## CsCl-type PdYb(2 2 1)
DFT (r2SCAN) results
electron work function: 2.99 eV

## RuUSi in Pnma
DFT (r2SCAN) results
ΔEf: -0.66 eV atom⁻¹

## InBaAs(0 1 1) in Pnma
r²SCAN+rVV10 results
electron work function: 2.49 eV

## MgLa2O4(0 1 0) in Cmce
DFT (r2SCAN) results
specific surface energy: 1.12 J m-2

## one-third collapsed orthorhombic Ni2SrP2(1 1 6), no spin
DFT (r2SCAN) results
specific surface energy: 0.88 J m-2

## ErLiCl4 in P2/c
r²SCAN+rVV10 results
cell volume per atom: 23.5 Å³/atom

## shandite-type Sn2Rh3S2, no spin
DFT (r2SCAN) results
ΔEf: -0.55 eV atom⁻¹

## AgAsO2 in C2
DFT (r2SCAN) results
D_calc: 5.35 g/cm³
decomposition energy (negative if stable): 53 meV/atom
cohesive energy (E_coh): 3.74 eV atom⁻¹